Relaxed structures from a DFT study of Sb on Nb's site at the 1/2⟨111⟩ edge dislocation in Nb (Im-3m)

They can include metastable forms and reference structures, such as a clean host or a free molecule. Learned potentials proposed many of the starting structures, and made any amorphous part.

The defect in the perfect supercell (Nb215Sb), relaxed in PBEsol with the first 40 atoms held:
216
Lattice="22.6749 0 0 11.3375 20.8283 4.0084 0 0 8.0168" pbc="T T T"
Nb 14.172 0 0
Nb 15.117 0 2.672
Nb 15.117 9.257 2.672
Nb 9.448 13.886 2.672
Nb 12.282 13.886 2.672
Nb 15.117 13.886 2.672
Nb 17.951 13.886 2.672
Nb 14.172 2.314 4.008
Nb 14.172 6.943 4.008
Nb 14.172 11.571 4.008
Nb 22.675 16.2 4.008
Nb 25.509 16.2 4.008
Nb 28.344 16.2 4.008
Nb 13.227 0 5.345
Nb 13.227 9.257 5.345
Nb 10.393 13.886 5.345
Nb 13.227 13.886 5.345
Nb 16.061 13.886 5.345
Nb 18.896 13.886 5.345
Nb 24.565 18.514 5.345
Nb 27.399 18.514 5.345
Nb 12.282 11.571 6.681
Nb 15.117 11.571 6.681
Nb 20.785 16.2 6.681
Nb 23.62 16.2 6.681
Nb 26.454 16.2 6.681
Nb 29.288 16.2 6.681
Nb 14.172 9.257 8.017
Nb 11.338 13.886 8.017
Nb 14.172 13.886 8.017
Nb 17.006 13.886 8.017
Nb 25.509 18.514 8.017
Nb 13.227 11.571 9.353
Nb 16.061 11.571 9.353
Nb 21.73 16.2 9.353
Nb 24.565 16.2 9.353
Nb 27.399 16.2 9.353
Nb 30.233 16.2 9.353
Nb 23.62 18.514 10.689
Nb 26.454 18.514 10.689
Nb 5.666 0.007 0.002
Nb 8.507 -0.001 0
Nb 11.34 -0.001 0.001
Nb 19.84 0.001 0
Nb 4.715 2.324 1.329
Nb 7.55 2.316 1.34
Nb 10.394 2.309 1.341
Nb 13.229 2.314 1.337
Nb 16.061 2.314 1.334
Nb 18.891 2.313 1.335
Nb 21.722 2.309 1.335
Nb 7.549 6.936 1.337
Nb 10.392 6.948 1.342
Nb 13.227 6.943 1.337
Nb 21.723 6.951 1.337
Nb 1.868 2.255 1.362
Nb 24.541 7 1.361
Nb 23.623 4.63 2.62
Nb 3.781 0.007 2.662
Nb 6.621 -0.002 2.672
Nb 9.449 0 2.672
Nb 12.281 0 2.673
Nb 17.952 0.001 2.67
Nb 20.78 -0.001 2.672
Nb 3.796 4.626 2.742
Nb 6.619 4.628 2.679
Nb 9.451 4.628 2.679
Nb 12.284 4.629 2.674
Nb 15.117 4.628 2.671
Nb 17.951 4.63 2.678
Nb 20.796 4.629 2.666
Nb 6.621 9.256 2.669
Nb 9.448 9.257 2.674
Nb 12.28 9.256 2.672
Nb 17.95 9.258 2.671
Nb 20.779 9.259 2.673
Nb 23.604 9.294 2.691
Nb 26.455 9.252 2.664
Nb 23.619 13.886 2.672
Nb 29.29 13.886 2.672
Nb 2.834 2.306 4.011
Nb 5.659 2.318 4.007
Nb 8.504 2.314 4.009
Nb 11.342 2.314 4.009
Nb 17.004 2.314 4.006
Nb 19.84 2.317 4.007
Nb 22.685 2.318 4.008
Nb 5.658 6.939 4.008
Nb 8.503 6.94 4.01
Nb 11.34 6.943 4.01
Nb 17.002 6.944 4.008
Nb 19.839 6.943 4.007
Nb 22.684 6.94 4.01
Nb 25.508 6.952 4.005
Nb 8.505 11.573 4.008
Nb 11.34 11.571 4.009
Nb 17.004 11.573 4.008
Nb 19.839 11.574 4.007
Nb 22.673 11.573 4.007
Nb 25.507 11.576 4.007
Nb 28.342 11.57 4.007
Nb 11.336 16.197 4.009
Nb 14.171 16.197 4.009
Nb 17.007 16.198 4.009
Nb 19.84 16.202 4.01
Nb 31.178 16.201 4.007
Nb 7.564 -0.001 5.344
Nb 10.394 -0.001 5.345
Nb 16.064 0.001 5.344
Nb 18.895 0.001 5.343
Nb 21.723 0.001 5.347
Nb 10.393 4.627 5.338
Nb 13.227 4.629 5.345
Nb 16.06 4.629 5.342
Nb 18.893 4.63 5.337
Nb 21.724 4.63 5.337
Nb 24.546 4.632 5.274
Nb 7.563 9.258 5.344
Nb 10.392 9.256 5.346
Nb 16.063 9.257 5.344
Nb 18.895 9.258 5.344
Nb 21.722 9.26 5.345
Nb 27.414 9.295 5.325
Nb 7.558 13.887 5.345
Nb 21.728 13.888 5.346
Nb 24.563 13.889 5.344
Nb 27.399 13.885 5.342
Nb 10.387 18.51 5.341
Nb 13.226 18.508 5.343
Nb 16.062 18.512 5.344
Nb 18.896 18.515 5.345
Nb 21.73 18.514 5.345
Nb 30.229 18.511 5.345
Nb 1.888 0.006 5.352
Nb 4.719 4.627 5.396
Nb 7.548 4.628 5.351
Nb 24.563 9.251 5.354
Nb 3.802 2.257 6.655
Nb 6.62 2.307 6.679
Nb 9.453 2.311 6.681
Nb 12.284 2.314 6.682
Nb 15.116 2.314 6.679
Nb 17.952 2.309 6.674
Nb 20.795 2.321 6.679
Nb 23.628 2.327 6.687
Nb 6.621 6.948 6.681
Nb 9.453 6.944 6.681
Nb 12.283 6.943 6.683
Nb 15.115 6.943 6.68
Nb 17.951 6.949 6.676
Nb 20.794 6.942 6.676
Nb 23.628 6.934 6.688
Nb 26.474 7.002 6.654
Nb 6.619 11.575 6.684
Nb 9.452 11.574 6.681
Nb 17.951 11.572 6.681
Nb 20.785 11.571 6.68
Nb 23.619 11.574 6.681
Nb 26.455 11.578 6.682
Nb 9.448 16.199 6.68
Nb 12.283 16.201 6.683
Nb 15.118 16.197 6.681
Nb 17.953 16.198 6.68
Nb 12.267 20.79 6.7
Nb 17.006 -0.001 8.016
Nb 22.676 0.007 8.017
Sb 2.834 4.629 8.017
Nb 5.736 4.624 8.023
Nb 8.547 4.628 8.022
Nb 11.337 4.628 8.017
Nb 14.172 4.628 8.017
Nb 17.007 4.629 8.016
Nb 19.797 4.63 8.012
Nb 22.607 4.634 8.01
Nb 5.668 9.25 8.015
Nb 8.504 9.256 8.017
Nb 11.338 9.258 8.018
Nb 17.004 9.258 8.016
Nb 19.837 9.258 8.016
Nb 22.678 9.25 8.015
Nb 25.51 9.265 8.018
Nb 8.503 13.885 8.018
Nb 19.841 13.883 8.015
Nb 22.674 13.888 8.016
Nb 25.511 13.889 8.017
Nb 28.345 13.888 8.016
Nb 11.339 18.516 8.017
Nb 14.174 18.51 8.017
Nb 17.008 18.514 8.018
Nb 19.842 18.512 8.018
Nb 22.677 18.512 8.018
Nb 28.341 18.514 8.016
Nb 31.176 18.513 8.017
Nb 4.715 6.93 9.346
Nb 21.726 11.573 9.346
Nb 24.565 11.579 9.35
Nb 16.077 20.793 9.334
Nb 16.06 6.944 9.352
Nb 18.891 6.947 9.353
Nb 7.56 11.571 9.353
Nb 10.393 11.571 9.354
Nb 18.892 11.574 9.352
Nb 27.401 11.573 9.351
Nb 10.392 16.2 9.353
Nb 13.227 16.197 9.354
Nb 16.062 16.2 9.353
Nb 18.895 16.199 9.354
Nb 20.786 13.887 10.688
Nb 26.455 13.889 10.688
Nb 12.281 18.512 10.69
Nb 15.117 18.508 10.692
Nb 17.955 18.513 10.696
Nb 20.789 18.512 10.69
Nb 29.288 18.515 10.688
Nb 32.122 18.515 10.689
Nb 14.171 20.821 12.023
